At the HSE06@PBE level, a (1 0 0)-oriented KMgAs surface (P4/nmm) (9.2 Å film) shows an electron affinity of 2.4 eV.